Computed values

r²SCAN+rVV10 gives the (001) facet of cadmium tin diarsenide (CdSnAs2) (space group #115) (terminated by half a plane of Cd over As) a surface energy of 0.6 J/m². r²SCAN predicts that dicalcium ruthenate (Ca2RuO4) (space group #61) has a nearest neighbours (Ru–O) of 1.96 Å and a nearest neighbours (Ca–O) of 2.28 Å. r²SCAN predicts that the As1 Cd1 P1 Si1 (110) surface (space group #24) (terminated by P over CdSi, from the bulk band edges) has an electron affinity of 3.9 eV. r²SCAN+rVV10 predicts that the ordered Ba0.75Sr0.25S (001) surface (space group #123) (terminated by BaS over SrS and, on the other side, terminated by BaS over BaS and SrS) has a mean surface energy of 0.45 J/m², a filled surface states above valence top of 0.18 eV and a mean tensile surface stress averaged over directions of 0.7 N/m. r²SCAN with HSE06 band edges predicts that a substitutional C impurity at the O site in Ba1 Nb2 O4 (space group #57) (Wyckoff 4d, x = 0.48, y = 0.65, z = 0.25, most favourable chemical potentials for this defect) (remark: further charges may be stable) has a formation energy with Fermi level at valence band top (charge -2) of 3.89 eV. r²SCAN+U gives the (10-12) surface of 4H-SrMnO3 (space group P63/mmc) (ending in half a plane of O over Mn, from the bulk band edges) an ionization potential of 6.2 eV. r²SCAN predicts that a disordered solid solution of CuAl0.5Sc0.5O2 (space group #166) has a mean nearest neighbour distances (Al–O) of 1.93 Å and a mean nearest neighbour distances (Sc–O) of 2.10 Å. HSE gives a substitutional Sc impurity at the Hf site adjacent to a substitutional Si impurity at the Hf site in monoclinic hafnium(IV) oxide (remark: some electrons of Sc_Hf–Si_Hf(-3) may be the host's own; shallow levels aren't counted) a lowest stable charge of -3 e. r²SCAN gives the Al13 La16 (10-11) surface (space group #189) (terminated by LaAl over La and, on the other side, terminated by La over Al) a mean surface energy of 1.02 J/m² and a mean tensile surface stress averaged over directions of 0.7 N/m. r²SCAN with HSE06 band edges gives an As antisite on the S site in As1 Cd1 Ga1 S1 (space group #160) (remark: further charges may be stable) a transition level above valence band (0/-1) of 0.38 eV and a transition level below conduction band (0/-1) of 1.01 eV. r²SCAN with HSE06 band edges gives O on As's site in CuPt-ordered GaAlAs2 (space group R3m) (site 3a at 0 0 0.12) (remark: further charges may be stable) a zero phonon line (hole capture at charge -1) of 1.07 eV, a relaxation energy (hole capture at charge -1) of 0.66 eV, a mean phonon energy (hole capture at charge -1) of 13 meV, a lower bound on the Huang Rhys factor (hole capture at charge -1) of 52.2 and a classical barrier to nonradiative capture (hole capture at charge -1) of 0.06 eV. HSE predicts that the hexagonal copper(I) ferrite (10-10) surface (terminated by CuO2 over 2 Fe, from the bulk band edges) has an electron affinity of 4.1 eV. r²SCAN+rVV10 predicts that the C12H8Br2FeN4 (010) surface (space group #58) (terminated by N over H) has a moment within spheres of topmost atoms (Fe) of 3.43 μB. r²SCAN+rVV10 with HSE06 band edges gives a missing Sb atom in Ba1 Mg2 Sb2 (space group #164) (remark: further charges may be stable) an emission width at 300 K (electron capture at charge +2) of 0.32 eV. HSE gives Mg on Hf's site next to Sc on Hf's site in HfZrO4 (space group Pc) (an ordered alloy) (remark: the host may rearrange around Mg_Hf(0)) a binding energy (positive if they attract) (Mg_Hf(0) + Sc_Hf(-1) → Mg_Hf–Sc_Hf(-1)) of 0.97 eV. r²SCAN+rVV10 with HSE06 band edges gives P on Si's site in Si2Se3S (space group Cm) (in the growth that favours it most) a formation energy with Fermi level in mid gap of 1.01 eV. r²SCAN gives a missing Al atom adjacent to H at an interstitial site in rhombohedral perovskite lanthanum aluminium oxide (remark: the host may rearrange around v_Al–H_i(0)) a transition level above valence band (0/-2) of 0.19 eV. r²SCAN predicts that the Ba1 O6 Te2 (010) surface (space group #63) (terminated by Ba over O and 4 O, from the bulk band edges) has an ionization potential of 3.3 eV. r²SCAN+rVV10 predicts that a self-trapped electron polaron in barium trisulfide (BaS3) (space group #113) has a trapping energy of 0.35 eV, a level below conduction band of 1.46 eV, a distortion energy of 1.11 eV and a hopping barrier of 0.35 eV. r²SCAN+rVV10 with HSE06 band edges gives a substitutional Al impurity at the Sn site in 4H-stannic sulfide a transition level above valence band (0/-1) of 0.75 eV and a transition level below conduction band (0/-1) of 1.40 eV. r²SCAN gives the Co2 Y6 Zn1 (101) surface (space group #71) (terminated by YCo over 2 Y) a work function of 3.4 eV. r²SCAN+rVV10 gives the (010) surface of YPSe3S (space group P-1) (ending in half a plane of S over Y, from the bulk band edges) an ionization potential of 6.2 eV. HSE gives a substitutional N impurity at the Se site in palladium monoselenide (PdSe) (space group #135) (8g site at (0.4, 0.9, 0.25)) a transition level above valence band (+1/0) of 0.23 eV, a transition level below conduction band (+1/0) of 0.68 eV, a transition level above valence band (0/-1) of 0.48 eV and a transition level below conduction band (0/-1) of 0.44 eV. r²SCAN predicts that the Ga4 Hf1 V2 (101) surface (space group #139) (terminated by 2 Ga over V) has an outer atoms move out from slab middle (Ga) of 0.02 Å. r²SCAN+rVV10 predicts that Cl1 I2 Pb1 Tl1 (space group #63) has a nearest neighbours (Pb–Cl) of 2.91 Å, a nearest neighbours (Tl–Cl) of 3.20 Å and a nearest neighbours (Pb–I) of 3.21 Å. DD-RSH-CAM predicts that a substitutional F impurity at the Se site in 3R-gallium monoselenide (position 3a, x/a = 0, y/b = 0, z/c = 0.29) has a transition level above valence band (+1/0) of 0.99 eV, a transition level below conduction band (+1/0) of 1.16 eV, a transition level above valence band (0/-1) of 1.15 eV and a transition level below conduction band (0/-1) of 1.00 eV. HSE gives a missing O atom in lead tetraborate (PbB4O7) (space group #31) (position 2a, x/a = 0, y/b = 0.76, z/c = 0.39) (remark: further charges may be stable) a transition level above valence band (+2/0) of 3.66 eV and a transition level below conduction band (+2/0) of 1.96 eV. r²SCAN gives the CsCl-type nickel monoaluminide (110) surface (terminated by NiAl over NiAl) an outer atoms move out from slab middle (Ni) of -0.11 Å and an outer atoms move out from slab middle (Al) of 0.07 Å. r²SCAN gives the (101) surface of CeMnAsO (space group P4/nmm) (ending in Ce over MnO) a moment within spheres of topmost atoms (Ce) of 0.92 μB and a moment within spheres of topmost atoms (Mn) of 4.02 μB. r²SCAN+rVV10 with HSE06 band edges predicts that a substitutional Li impurity at the Be site in As4 Be1 Cd1 Sn2 (space group #82) has a transition level above valence band (0/-1) of 0.02 eV and a transition level below conduction band (0/-1) of 0.81 eV. r²SCAN predicts that the Au1 Zr2 (101) surface (space group #139) (terminated by Zr over Zr and, on the other side, terminated by Au over Zr) has a mean surface energy of 1.93 J/m² and a mean tensile surface stress averaged over directions of 2.0 N/m. r²SCAN predicts that the Mg2 O5 W1 (001) surface (space group #63) (terminated by Mg over O, from the bulk band edges) has an ionization potential of 7.3 eV.